compound, system, theory, remark, silicon 2p3/2 binding energy minus that of silicon bonded to 2 nitrogen and 2 carbon atoms in gaseous SiMe2(NMe2)2 [eV]
(101) facet of SiO2 in the α-cristobalite phase capped with 4.9 F per nm², "Si atom (bonded to 2 N and 2 C) of intact adsorbed SiMe2(NMe2)2, coverage 0.61 per nm²", HSE06 ΔSCF on r2SCAN+rVV10 geometries, not checked against measurements, 1.42